rhombohedral scandium silver selenide ScAgSe2 (R-3m) / rVV10 / me* 1.10 m_e
monoclinic copper indium aluminum oxide Cu2InAlO4 (P2/m), ε_biax = +1% in the (100) plane, all other strains zero / r2SCAN+D4 / me* 0.55 m_e
rhombohedral Al5B2P2As5 (R3m), +2% isotropic strain within the (0001) plane / PBEsol (remark: doubtful: the gap is so narrow that the bands may be inverted) / me* 0.26 m_e
monoclinic copper(II) niobate (C2/m) / LDA+U (remark: not the ground state; doubtful) / me* 2.77 m_e